Compound; System; Theory; Remark; Et − Ev (+1/0), a-InGaZnO4 [eV]
C on O's site with added H near the interface of amorphous SiO2 on amorphous InGaZnO4; 2.2 Å into the amorphous InGaZnO4 from interface 2; r2SCAN; "one site in one model; one charge is only metastable; the glass itself may hold the carrier; includes a wider rearrangement of the stack; the same calculation in HSE06 missed its lab check"; 2.03